## PtCuSn$_{2}$ [Pnnm], under biaxial strain of +1.5% in the (001) plane
DFT (PBE) results
maximum first-shell Pt–neighbour separation r$_{max}$: 2.769 Å

## Pt$_{3}$PdGe$_{2}$Si$_{2}$ [Pm], under biaxial strain of -0.75% in the (010) plane
r2SCAN meta-GGA results
maximum first-shell Pt–neighbour separation r$_{max}$: 3.094 Å
ε$_{zz}$ (z normal to the (010) plane): 0.837 %

## Cu$_{2}$CoPtAl$_{4}$ [Cmmm], under biaxial strain of -2% in the (100) plane
DFT (PBEsol) results
maximum first-shell Pt–neighbour separation r$_{max}$: 3.048 Å
ε$_{zz}$ (z normal to the (100) plane): 3.514 %

## Pt$_{2}$NiCd [C2/m], under biaxial strain of +0.5% in the (010) plane
DFT-LDA results
maximum first-shell Pt–neighbour separation r$_{max}$: 2.819 Å
ε$_{zz}$ (z normal to the (010) plane): -0.505 %